Simulation summary

Crystal & Space group & Case & Functional & Remark & Computed VBM–CBM gap [eV] & measured \\
\hline
TlSH & Cmcm & - & r2SCANh & - & 1.55 & - \\
SrAgAs & P6$_{3}$/mmc & start: HSE06 & GW (G0W0 from HSE06) & - & 0.38 & - \\
Rb$_{2}$AuAs & Cmcm & - & HSE & - & 1.58 & - \\
Sr$_{2}$Pr$_{2}$NiCrO$_{8}$ & Amm2 & - & r2SCAN+U & 4f levels left out & 0.77 & - \\
Yb$_{2}$FeP$_{2}$ & Ibam & - & r²SCAN & - & 0.00 & - \\
Cd(OH)F·H2O & Cm & - & HSE & - & 4.47 & - \\
TlLaTe$_{2}$ & R$\bar{3}$m & - & HSE & - & 1.33 & - \\
Ca2(OH)4·3H2O & C2 & - & r2SCAN+D3 & - & 5.47 & - \\
LiNbN2 & Pc & - & r2SCAN+rVV10 & - & 1.78 & - \\
Ba$_{2}$BiVO$_{6}$ & Cmc2$_{1}$ & - & HSE & - & 4.03 & - \\
chalcopyrite cadmium tin phosphide & I$\bar{4}$2d & - & r2SCANh & - & 1.28 & band gap 1.17 eV (chalcopyrite, direct, lowest interband transition A) \\
ZnPtF6 & R-3 & - & HSE & - & 4.37 & - \\
K$_{6}$BiH$_{2}$Br & Pmn2$_{1}$ & - & HSE & - & 1.92 & - \\
Cu4BeSe4 & P-42m & - & r²SCAN & - & 0.00 & - \\
InNbMo$_{2}$S$_{6}$ & P$\bar{6}$2m & - & HSE & - & 0.93 & - \\
IrPSe & P2$_{1}$3 & - & an optimally tuned hybrid with spin-orbit coupling & - & 1.84 & - \\